Calculated properties

uncovered TiN(100) substrate, one impact of a neutral 25 eV Ar atom, incidence along the surface normal, lateral distance 1.08 Å to an N at the top and 1.12 Å to a Ti 0.2 Å below the top, slab temperature 0 K by r2SCAN molecular dynamics (remark: not checked against measurements; one trajectory, not a mean) → kinetic energy of the scattered Ar 3.09 eV, E_out/Ein for reflected Ar 12.3 %, final polar angle of the scattered Ar atom relative to the surface normal 17 °, angular deflection of the scattered argon from its initial direction 163 °
F-terminated Si(100)-(2×1) (one F per dimer atom), one impact of a neutral 75 eV Ar atom, 0° incidence, targeted 0.1 Å from the highest atom, which is F, passing 0.11 Å from F 1.5 Å over the top and 0.60 Å from Si level with the top, 0 K slab by r2SCAN molecular dynamics (remark: not checked against measurements; the slab is thin for this impact; one trajectory, not a mean) → kinetic energy of the scattered Ar 0.60 eV, E_out/Ein for reflected Ar 0.8 %, final polar angle of the scattered Ar atom relative to the surface normal 53 °, angular deflection of the scattered argon from its initial direction 127 °
initially bare monoclinic HfO2(-111), after adding 5.3 HF per nm², one impact of a neutral 25 eV Ar atom, normal incidence, impact line 1.68 Å from a H atom 0.8 Å below the top and 1.51 Å from an O atom 1.7 Å below the top, slab at 0 K by r2SCAN molecular dynamics (remark: not checked against measurements; the total energy wasn't well conserved; one trajectory, not a mean) → kinetic energy of the scattered Ar 10.49 eV, E_out/Ein for reflected Ar 42.0 %
AlN(0001) with every top Al capped, three quarters by NH₂ and one quarter by NH₃, one impact of a neutral 25 eV Ar atom, incident along the normal, on a line that passes 0.88 Å from H 0.5 Å above the top and 0.77 Å from H 0.3 Å above the top, slab at 0 K by r2SCAN molecular dynamics (remark: not checked against measurements; the total energy wasn't well conserved; one trajectory, not a mean) → kinetic energy of the scattered Ar 2.61 eV, E_out/Ein for reflected Ar 10.5 %
uncovered Cu(111) substrate, one impact of a neutral 50 eV Ar atom, approach at 55° from perpendicular, extrapolated incoming path passing two first-layer Cu atoms at 1.26 and 0.38 Å, target temperature 0 K by r2SCAN molecular dynamics (remark: one trajectory, not a mean) → kinetic energy of the scattered Ar 33.70 eV, E_out/Ein for reflected Ar 67.4 %, final polar angle of the scattered Ar atom relative to the surface normal 55 °, angular deflection of the scattered argon from its initial direction 70 °